First-principles data

crystal	case	method	remark	net areal density of Cu atoms added per cycle at 100 °C [atoms/nm²]	net areal density of Cu atoms added per cycle at 200 °C [atoms/nm²]	net areal density of Cu atoms added per cycle at 300 °C [atoms/nm²]	net areal density of Cu atoms added per cycle at 400 °C [atoms/nm²]
thermal ALD of Cu on Cu(111) from Cu(dmap)2, then N2H4	doses: 10 Pa for 2 s then 100 Pa for 10 s, with 5 s purges, dmap: 1-dimethylamino-2-propoxide	a mean-field microkinetic model on RPBE//rev-vdW-DF2 (worse than guessing on published processes)	this model missed its lab check; the precursor already loosens a ligand as it lands; the model has no sink for the precursor's carbon, so any that stays limits growth; no growth of Cu; that may be false, as this functional puts deposition too far uphill	0.00	0.00	0.00	0.00